| crystal | case | method | remark | result |
|---|---|---|---|---|
| SiCl3–MoSi2(110) adsorption system (tetragonal substrate, molybdenum/silicon surface termination) | - | rev-vdW-DF2 | this method missed its lab check | formation energy relative to HCl(g), SiH4(g) and H2(g) -3.99 eV |
| CI/Ru(0001) adsorption system | - | r2SCAN+rVV10//rev-vdW-DF2 | the same calculation in rev-vdW-DF2 missed its lab check | formation energy relative to CH4(g), HI(g) and H2(g) 0.48 eV |
| cyclo[CH(O)CH2CH2CHCHCH2CH2CH] adsorbed on Rh(211) | - | optB88-vdW//rev-vdW-DF2 | the same calculation in rev-vdW-DF2 missed its lab check | formation energy relative to H2O(g), CH4(g) and H2(g) 6.30 eV |
| Ni(cyclo[CCHCHCHCH]) adsorbed on Si-terminated NiSi2(111) | - | RPBE//rev-vdW-DF2 | the same calculation in rev-vdW-DF2 missed its lab check; some starts fell apart, so it may be short-lived | formation energy w.r.t. Ni(s) + CH4(g) + H2(g) 6.26 eV |
| Mo(N(CH3)2)2 adsorbed on Mo(111) | - | r2SCAN+rVV10//rev-vdW-DF2 | the same calculation in rev-vdW-DF2 missed its lab check | formation energy (reference phases: Mo(s), CH4(g), NH3(g), H2(g)) 1.18 eV |
| one N atom replacing one O atom in amorphous In-Zn oxide (In:Zn atomic ratio 1:2) | at an O site originally bonded to Zn at 1.88 Å, In at 2.03 Å, In at 2.05 Å, Fermi level at the conduction band minimum, against ½N2 and ½O2 | DD-PBE0 | a learned potential made the glass; not checked against measurements, and a related check on crystals missed; one site in one model | defect formation energy E^f[X^q] for q = +1 5.65 eV; defect formation energy E^f[X^q] for q = -1 3.58 eV |
| substitutional F at the O site in amorphous In2O3 | at an O site originally bonded to In at 2.12 Å, In at 2.13 Å, In at 2.26 Å, In at 2.36 Å, Fermi level at the conduction band minimum, against ½F2 and ½O2 | HSE06 (relaxed in HSE06) | a learned potential made the glass; not checked against measurements; one site in one model | defect formation energy E^f[X^q] for q = +1 -1.34 eV; defect formation energy E^f[X^q] for q = -1 2.29 eV |
| F occupying the oxygen site in underdense a-InGaZnO4 (ρ = 5.53 g cm⁻³) | at an O site originally bonded to Zn at 2.07 Å, In at 2.09 Å, In at 2.15 Å, Zn at 2.17 Å, Fermi level at the conduction band minimum, against ½F2 and ½O2 | DD-PBE0 | a learned potential made the glass; not checked against measurements; one site in one model | defect formation energy E^f[X^q] for q = +1 -0.47 eV |
| N on O's site in amorphous In-Ga-Zn oxide (In:Ga:Zn = 1:3:2) | at an O site originally bonded to Ga at 1.86 Å, Ga at 1.89 Å, In at 2.19 Å, Fermi level at the conduction band minimum, against ½N2 and ½O2 | DD-PBE0 | a learned potential made the glass; not checked against measurements, and a related check on crystals missed; a single hole may be bound too weakly; one site in one model | defect formation energy E^f[X^q] for q = 0 5.15 eV |
| W(110) with adsorbed cyclo-CH2CHCHCHCHCH | - | optB88-vdW//rev-vdW-DF2 | the same calculation in rev-vdW-DF2 missed its lab check | formation energy (reference species: CH4(g), H2(g)) 4.17 eV |
| Al(Me-amd) adsorbed on Al/Ni-terminated NiAl(110) | Me-amd: N,N'-dimethylacetamidinate | optB88-vdW//rev-vdW-DF2 | the same calculation in rev-vdW-DF2 missed its lab check | formation energy (reference phases: Al(s), CH4(g), NH3(g), H2(g)) 2.10 eV |
| Mo2N(001) slab (β phase, Mo/N termination) with CH3C(CH2)(CH3)NH2 adsorbed | - | optB88-vdW//rev-vdW-DF2 | the same calculation in rev-vdW-DF2 missed its lab check | formation energy relative to CH4(g), NH3(g) and H2(g) 1.21 eV |
| SiCH3(ads) on NiSi(111) with Ni/Si termination | - | r2SCAN+rVV10//rev-vdW-DF2 | the same calculation in rev-vdW-DF2 missed its lab check | formation energy relative to CH4(g), SiH4(g) and H2(g) -1.04 eV |
| SiCl3 adsorbed on Si-terminated C49-TiSi2(021) (axes a < c < b) | - | r2SCAN+rVV10//rev-vdW-DF2 | the same calculation in rev-vdW-DF2 missed its lab check | formation energy relative to HCl(g), SiH4(g) and H2(g) -3.39 eV |
| cyclo[C(CF3)CHC(CF3)OSiHO] adsorbed on Ir(211) | - | RPBE//rev-vdW-DF2 | the same calculation in rev-vdW-DF2 missed its lab check | formation energy with gas-phase HF, CH4, H2O, SiH4 and H2 molecules as reference 8.55 eV |
| CH2C(O)CHNCHO/Cu(111) adsorption system | - | r2SCAN+rVV10//rev-vdW-DF2 | the same calculation in rev-vdW-DF2 missed its lab check | E_form using CH4, H2O, NH3 and H2 gases as references 6.36 eV |